Simulation summary

## AlBAs2 [R3m]
GGA-PBEsol results
remark: without LO-TO splitting
highest phonon wavenumber at q = 0 (without LO–TO splitting): 631 cm-1